Computed values

When the (110) face of niobium phosphide (NbP) (No. 109) (5.9-Å-thick slab) is calculated with PW91, the workfunction is 3.8 eV.
When a P<sub>Se</sub> center (site 4 of 5) in Bi<sub>6</sub>TeSe<sub>5</sub> (No. 156) (substitution level 1/15) is calculated with DFT-PBE (remark: doubtful), the cell spin magnetic moment is 0.000 Bohr magnetons and the largest local spin magnetic moment μ<sub>spin</sub> is 0.000 Bohr magnetons.
When ordered YScAl<sub>0.5</sub>In<sub>0.5</sub>N<sub>3</sub> (No. 8) is calculated with PET-OMat-S (machine-learned potential), the atomic volume is 12 Å3/atom.
We ran PET-OMat-S (machine-learned potential) on a V<sub>S</sub><sup>×</sup> center in a sheet of gallium(II) sulfide (GaS) (supercell of 36 atoms, under sulfur-rich conditions) and found that its ΔE<sub>f</sub> is 2.7 eV.
When LaAuAl<sub>3</sub> (No. 107) is calculated with DFT-PBE, the enthalpy of formation is -0.7 eV per atom.
We ran WC on the (100) surface of ZrPtSi2 (Pmn21) (4.1 Å film) and found that its density of states within about 0.2 eV of the Fermi energy is 0.461 states/eV per atom.
We ran DFT-PBEsol on the (11-20) face of ordered Mg<sub>0.5</sub>Zn<sub>0.5</sub>O (No. 166) (7.5-Å-thick slab) and found that its computed band-gap energy is 0.9 eV. When Mg0.5Zn0.5O (alloy) is measured, the band gap is 4.5 eV (film).
We ran DFT-PBE on an Ag<sub>Mg</sub> center in α-magnesium metal (2.78% Ag substitution) and found that its density of states within about 0.4 eV of the Fermi energy is 0.386 states/eV per atom.
When Sr2MgWO6 (I4/m) is calculated with DFT-PBEsol, the cell parameter a is 5.556 angstrom, the c-axis length is 7.970 angstrom, the volumetric mass density is 6.472 g/cm³, the mean NN distance is 2.070 angstrom and the shortest interatomic contact is 1.923 angstrom. In the lab, Sr2MgWO6 (I4/m) shows a = 5.588 Å (tetragonal perovskite, 298 K).
When GaAlNAs (P3m1) is calculated with DFT-r2SCAN, the density of states within about 0.4 eV of the Fermi energy is 0.076 states/eV per atom.
When the (001) face of manganese arsenide (MnAs) (No. 62) (8.9-Å-thick slab) is calculated with DFT-PBEsol, the surface energy γ is 1.7 J m-2.
We ran DFT (LDA) on ordered TaMoS<sub>0.5</sub>Se<sub>3.5</sub> (No. 156) (remark: doubtful: it includes the strain energy of another functional's geometry) and found that its enthalpy of formation is -0.8 eV per atom.
We ran PET-OMAD-S (machine-learned potential) on a sheet of molybdenum ditelluride (MoTe<sub>2</sub>) (No. 11) (1-layer slab) (remark: doubtful: it includes the strain energy of another functional's geometry) and found that its enthalpy of formation is -0.2 eV per atom.
We ran DFT-PBEsol on the (10-10) face of alpha-tantalum hemicarbide (8.0-Å-thick slab) and found that its workfunction is 3.8 eV.
We ran DFT-PBE on the (11-20) face of wurtzite aluminum nitride (7.8-Å-thick slab) and found that its conduction band minimum below the vacuum level is 2.8 eV. In experiments on AlN (wurtzite, P63mc), the electron affinity is 1.9 eV (298 K).
When a sheet of HfSnSe2Te2 (Pm) (1 layer) is calculated with PBE+D3(BJ), the enthalpy of formation is -0.5 eV per atom.